DFT results

1. θ-Al2O3 (space group C2/m), F on O's site next to Mg on Al's site, charge -1, spin 1/2, on the O site with 3 Al at a mean 1.83 Å and the Al site with 6 O at a mean 1.93 Å, about C1 symmetry, nucleus: Al with 3 O at 1.77 to 1.80 Å and 1 F at 1.89 Å, with the most spin: DD-PBE0 on HSE06 geometries (remark: this charge is never the stable one) ²⁷Al quadrupolar coupling constant 10.5 MHz, Voronoi atomic spin population ρ 0.320 electrons
2. wurtzite AlN (space group P6_3mc, hexagonal), nickel substitutional on aluminum, charge +1, spin 1, about C3v symmetry, nucleus: Al with 4 N at 1.88 to 1.90 Å, 3.14 Å from the atom with the most spin, mean of 6 alike: DD-PBE0 on HSE06 geometries (remark: may be spin-contaminated; the sign means little, as η is near 1) ²⁷Al quadrupolar coupling constant 2.47 MHz